{"formula": "gas-phase reaction Zr(CH3)2Cp2 → Zr(CH3)2Cp + Cp", "xc": "ωB97M-V//PBE0-D3(BJ)", "remark": "not checked against measurements", "ΔrH(298 K) [kJ/mol]": 432.5}
{"formula": "gas-phase reaction Si(NEt2)4 → SiH(NEt2)3 + EtN=CHMe", "xc": "r2SCAN-D4//PBE0-D3(BJ)", "remark": "not checked against measurements", "ΔH_rxn at 298 K [kJ/mol]": 142.7}
{"formula": "gas-phase reaction Ru(dmbd)(CO)2 + Si(NH2)(OSiH3)3 → RuH(NHSi(OSiH3)3)(dmbd)(CO)2", "case": "second reactant: a molecular model of an amino group on oxide; surface modeled: silicon oxynitride; dmbd: 2,3-dimethylbutadiene", "xc": "ωB97M-V//ωB97X-D3(BJ)", "remark": "not checked against measurements", "ΔrH(298 K) [kJ/mol]": 4.5, "ΔG_rxn (100 °C, 1 bar) [kJ/mol]": 90.8, "ΔG_rxn (200 °C, 1 bar) [kJ/mol]": 113.9, "ΔG_rxn (300 °C, 1 bar) [kJ/mol]": 136.7, "ΔG_rxn (400 °C, 1 bar) [kJ/mol]": 159.4}
{"formula": "gas-phase reaction Ba(acac)2 + H2O → Ba(OH)(acac) + Hacac", "case": "acac: acetylacetonato", "xc": "ωB97M(2)//PBE0-D3(BJ)", "remark": "not checked against measurements", "ΔH_rxn at 298 K [kJ/mol]": 105.8}
{"formula": "gas-phase reaction AlH(N(CH3)2)2 → AlH(N(CH3)2) + N(CH3)2", "xc": "rev-vdW-DF2//PBE0-D3(BJ)", "remark": "not checked against measurements", "ΔrH(298 K) [kJ/mol]": 357.5}
{"formula": "gas-phase reaction Ga(OEt)3 + H2O → Ga(OH)(OEt)2 + EtOH", "xc": "ωB97M(2)//PBE0-D3(BJ)", "remark": "not checked against measurements", "ΔH_rxn at 298 K [kJ/mol]": 1.4}
{"formula": "gas-phase reaction Ru(C2H5)Cp(CO)2 + SiH(OSiH3)3 → RuHCp(CO)2 + Si(OSiH3)3(CH2CH3)", "case": "second reactant: a molecular model of a hydride; surface modeled: silica", "xc": "ωB97M-V//ωB97X-D3(BJ)", "remark": "not checked against measurements", "ΔrH(298 K) [kJ/mol]": -82.6, "ΔG_rxn (100 °C, 1 bar) [kJ/mol]": -86.7, "ΔG_rxn (200 °C, 1 bar) [kJ/mol]": -87.7, "ΔG_rxn (300 °C, 1 bar) [kJ/mol]": -88.7, "ΔG_rxn (400 °C, 1 bar) [kJ/mol]": -89.7}
{"formula": "gas-phase abstraction Ru(C2H5)Cp(CO)2 + Cl → Ru(C2H4)Cp(CO)2 + HCl", "xc": "PBE0-D3(BJ)//ωB97X-D3(BJ)", "remark": "the same calculation in ωB97M-V missed its lab check on transition metals' reaction enthalpies", "ΔrH(298 K) [kJ/mol]": -55.3}
{"formula": "gas-phase reaction Al(N(CH3)2)2(acac) → Al(N(CH3)2)2(CH3) + CH3C(O)CHCO", "case": "acac: acetylacetonate", "xc": "r2SCAN-D4//PBE0-D3(BJ)", "remark": "not checked against measurements", "ΔrH(298 K) [kJ/mol]": 334.4}
{"formula": "exchange reaction ZrF₄(g) + Zn(C₂H₅)₂(g) → Zr(C₂H₅)F₃(g) + Zn(C₂H₅)F(g)", "xc": "r2SCAN-D4//ωB97X-D3(BJ)", "remark": "not checked against measurements", "ΔrH(298 K) [kJ/mol]": 101.9}
{"formula": "exchange reaction Si(CH₃)₃(N(CH₃)₂) (g) + AlCl₃ (g) → SiCl(CH₃)₂(N(CH₃)₂) (g) + Al(CH₃)Cl₂ (g)", "xc": "PBE0-D3(BJ)//ωB97X-D3(BJ)", "remark": "not checked against measurements", "ΔrH(298 K) [kJ/mol]": 14.4}
{"formula": "insertion ZrCl₄(g) + SiF₂(g) → Zr(SiClF₂)Cl₃(g)", "xc": "PBE0-D3(BJ)//ωB97X-D3(BJ)", "remark": "the same calculation in ωB97M-V missed its lab check on transition metals' reaction enthalpies; the bond is only partly broken in the product", "ΔrH(298 K) [kJ/mol]": -41.8}
{"formula": "gas-phase reaction SiCl3N(C(CH3)(NCH3))(CH3) → SiCl3NHCH3 + CH3NCCH2", "xc": "CCSD(T)//PBE0-D3(BJ)", "remark": "not checked against measurements", "ΔrH(298 K) [kJ/mol]": 154.3}
{"formula": "gas-phase reaction SnH3(OMe) → SnH2 + MeOH", "xc": "ωB97M(2)//PBE0-D3(BJ)", "remark": "not checked against measurements", "ΔH_rxn at 298 K [kJ/mol]": 96.3}
{"formula": "gas-phase reaction WO3 → WO2 + O", "xc": "CCSD(T)//PBE0-D3(BJ)", "remark": "not checked against measurements", "ΔrH(298 K) [kJ/mol]": 577.4}
{"formula": "gas-phase reaction SiMe2Cl2 + HF → SiMeFCl2 + CH4", "xc": "PBE0-D3(BJ)", "ΔH_rxn at 298 K [kJ/mol]": -124.7, "molar reaction entropy Δ_rS_m at 298 K and 1 bar [J/(mol K)]": 1}
{"formula": "silyl-transfer reaction TaI₅ + Si₂H₆ → Ta(SiH₃)I₄ + SiH₃I in the gas phase", "xc": "CCSD(T)//ωB97X-D3(BJ)", "remark": "not checked against measurements", "ΔrH(298 K) [kJ/mol]": 25.6}
{"formula": "gas-phase reaction GaMe2(NHEt) → GaHMe2 + HN=CHMe", "xc": "ωB97M-V//PBE0-D3(BJ)", "remark": "not checked against measurements", "ΔH_rxn at 298 K [kJ/mol]": 135.6, "free energy change ΔG for the reaction at 298 K, 1 bar [kJ/mol]": 88, "free energy change ΔG for the reaction at 500 K, 1 bar [kJ/mol]": 54, "free energy change ΔG for the reaction at 700 K, 1 bar [kJ/mol]": 20}
{"formula": "the gas-phase reaction WO2I2 → WOI2 + O", "xc": "rev-vdW-DF2//PBE0-D3(BJ)", "remark": "not checked against measurements", "ΔrH(298 K) [kJ/mol]": 737.9}
{"formula": "gas-phase reaction Ta(tBu)Cl4 → TaHCl4 + Me2C=CH2", "xc": "r2SCAN-D4//PBE0-D3(BJ)", "remark": "not checked against measurements", "ΔH_rxn at 298 K [kJ/mol]": 86.2}
{"formula": "the gas-phase silylation MoCl5 + SiH2Cl2 → Mo(SiHCl2)Cl4 + HCl", "xc": "ωB97M-V//ωB97X-D3(BJ)", "remark": "not checked against measurements", "ΔrH(298 K) [kJ/mol]": 20.5, "ΔG_rxn (100 °C, 1 bar) [kJ/mol]": 28.4, "ΔG_rxn (200 °C, 1 bar) [kJ/mol]": 30.8, "ΔG_rxn (300 °C, 1 bar) [kJ/mol]": 33.1, "ΔG_rxn (400 °C, 1 bar) [kJ/mol]": 35.4}
{"formula": "gas-phase reaction RuHF4 → RuF3 + HF", "xc": "PBE0-D3(BJ)", "remark": "not checked against measurements", "ΔH_rxn at 298 K [kJ/mol]": -4.5, "molar reaction entropy Δ_rS_m at 298 K and 1 bar [J/(mol K)]": 157}
{"formula": "gas-phase reaction SiCl2I2 → SiCl2 + I2", "xc": "PBE0-D3(BJ)", "remark": "not checked against measurements", "ΔrH(298 K) [kJ/mol]": 291.8, "ΔrS at 298 K, 1 bar [J/(mol K)]": 157}
{"formula": "gas-phase reaction HfCpCl3 + SiH(OSiH3)3 → HfHCpCl2 + SiCl(OSiH3)3", "case": "second reactant: a molecular model of a hydride; surface modeled: silica", "xc": "ωB97M-V//ωB97X-D3(BJ)", "remark": "not checked against measurements", "ΔrH(298 K) [kJ/mol]": 82.9, "ΔG_rxn (100 °C, 1 bar) [kJ/mol]": 77.4, "ΔG_rxn (200 °C, 1 bar) [kJ/mol]": 76.5, "ΔG_rxn (300 °C, 1 bar) [kJ/mol]": 75.6, "ΔG_rxn (400 °C, 1 bar) [kJ/mol]": 74.8}